Simulation summary

Task: estimate the HSE result for P≡Si3 in place of •Si≡Si3 near the (001) Si/Al2O3 interface (0.9 Å deep in Si, interface 1, top Al2O3/Si(001) interface) (remark: one site in one model; not checked against measurements).
Answer: passivation reaction energy (negative if exothermic) exchanging atoms with black P and Si (Fermi level at mid-gap of Si) -1.60 eV

Q: What does r²SCAN give for a Si dangling bond (backed by three Si, a model of the Pb1 centre) with P in place of the Si near the interface of interface between SiO2 and Si(001) (0.7 Å deep in Si, measured from interface 2) (remark: one site in one model; not checked against measurements)?
A: The passivation reaction energy (negative if exothermic) exchanging atoms with black P and Si (Fermi level at mid-gap of Si) is -1.42 eV.